crystal; system; functional; remark; reaction energy (from the separated reactants to the adsorbed products) [eV]
bare TiN(100) slab; "reaction [C4H9S]* + GaCl3 → Cl* + [C4H9S]GaCl2 at a full inhibitor layer of butanethiol (bound by BuSH → C4H9S* + ½ H2; 5.6 per nm²), less one molecule per cell,, 1.78 nm² surface unit cell"; rev-vdW-DF2//r²SCAN+rVV10; "not checked against measurements; in the adsorbed product the ligand only bridges to the surface; the reference layer relaxed to a lower form"; -0.97